S substituting for Si at the coincidence interface of B20 CoSi(001) with Ta-terminated WC-type TaN(0001), substituting on the most compressed Si site, one solute atom per 1.54 nm², matched at 8:21 surface cells, rotated by 0°, TaN strained by -0.5% and -1.5% | r2SCAN (remark: not checked against measurements; an idealized interface, with no sites tried inside the TaN; the host has moments that may be an artifact; the interface was relaxed in a higher electronic state) | E_seg vs. substitutional solute in bulk CoSi (E_seg < 0: segregation favored): -0.57 eV
gaseous OsO3, name: osmium trioxide | PBE0-D3(BJ)//ωB97X-D3(BJ) (remark: not checked against measurements) | adiabatic ionisation energy: 11.13 eV | EA_vert: 2.23 eV | adiabatic EA: 2.47 eV | vertical detachment energy (VDE) of the anion: 2.83 eV
the reaction CCN* → CN* + C* on Ru(10-15) | RPBE//rev-vdW-DF2 | transition-state energy relative to the adsorbed reactant: 1.01 eV
gas-phase reaction Zn(acac)2(SMe2) → Zn(acac)2 + Me2S, acac: acetylacetonato | ωB97M-V//PBE0-D3(BJ) (remark: not checked against measurements) | bond dissociation enthalpy at 298 K: 25.8 kJ/mol | reaction Gibbs free energy at 298 K and 1 bar: -17 kJ/mol | reaction Gibbs free energy at 500 K and 1 bar: -48 kJ/mol | reaction Gibbs free energy at 700 K and 1 bar: -78 kJ/mol
Si3H8_ads → SiH3SiHSiH3_ads + H_ads on silicon-terminated TaSi2(10-12) | r2SCAN+rVV10//rev-vdW-DF2 (remark: not checked against measurements; an adsorbate has partly split) | ΔrE for separately adsorbed species: -0.89 eV
In-Ga-Zn oxide (amorphous, 2:2:1 metal atomic ratio), metal with a share of the trapped electrons at interstitial H (charge -1; with two electrons trapped on metals) | HSE06 on r2SCAN geometries (remark: such values missed their lab check, which had only other elements; a learned potential made the glass; some sites may ionize in a larger cell; some sites aren't minima in HSE06; some sites include a lasting rearrangement of the glass; most sites are probably less stable than at charge +1) | mean absolute nuclear quadrupole coupling constant C_Q of indium-115 across 39 sites where that atom is indium: 278 MHz | min. absolute ¹¹⁵In QCC (C_Q, 39 In sites): 112 MHz | max. absolute ¹¹⁵In QCC (C_Q, 39 In sites): 496 MHz | 1σ variation over 39 In sites in the unsigned ¹¹⁵In NMR quadrupolar coupling C_Q: 86 MHz | unsigned ¹¹⁵In QCC (C_Q), avg. of the 10 sites with In–O CN of 3: 325 MHz | unsigned ¹¹⁵In QCC (C_Q), avg. of the 18 sites with In–O CN of 4: 277 MHz
wurtzite GaN (P63mc), Li on Ga's site, charge -1, spin 1/2, about C3v symmetry, nucleus: N with 3 Ga at 1.88 to 1.90 Å and 1 Li at 1.96 Å, 3.44 Å from the atom with the most spin, mean of 3 alike | HSE06 | p-orbital spin population in the atom's PAW sphere: 0.016 electrons
clean (110) surface of nickel, 0.68 nm² cell | RPBE//r2SCAN+rVV10 (remark: its electronic state is in doubt) | work function: 4.31 eV
InGaZnO4 in the amorphous phase, H atom (neighbours Ga at 1.60 Å (which has 3 O); nearest O at 2.62 and 2.77 Å) at an O vacancy holding one H (charge 0; as H on metal; the missing O was bonded to 1 In, 1 Ga and 1 Zn; nearest metals Ga at 1.8 Å, In at 2.0 Å, Zn at 2.5 Å, Zn at 2.8 Å and Ga at 3.6 Å) | LAK on r2SCAN geometries (remark: not checked against measurements; a learned potential made the glass; it may ionize in a larger cell; this form is never the stable one in HSE06) | ¹H isotropic hyperfine coupling constant: 110 MHz | ¹H A-tensor principal value (smallest by absolute value): 106 MHz | ¹H hyperfine interaction along the principal axis of second-strongest coupling: 107 MHz | largest-magnitude eigenvalue of the ¹H hyperfine matrix: 117 MHz
gas-phase dissociative ionization e⁻ + SnMe3(acac) → SnMe3⁺ + acac + 2 e⁻, acac: acetylacetonato | PBE0-D3(BJ)//ωB97X-D3(BJ) (remark: not checked against measurements) | 0 K thermochemical threshold energy: 9.44 eV
gas-phase reaction SiF2(NiPr2)⁻ → SiF2 + NiPr2⁻ | ωB97M-V//ωB97X-D3(BJ) (remark: not checked against measurements) | fragmentation energy at 0 K: 2.95 eV
MgO (Fm-3m, no. 225), in tension along [100], other stresses relaxed | r2SCAN | [010] lateral strain at a longitudinal tensile strain of 1%: -0.2 % | [010] lateral strain at a longitudinal tensile strain of 2.5%: -0.5 % | [010] lateral strain at a longitudinal tensile strain of 5%: -1.0 % | [010] lateral strain at a longitudinal tensile strain of 7.5%: -1.5 % | [010] lateral strain at a longitudinal tensile strain of 10%: -1.9 %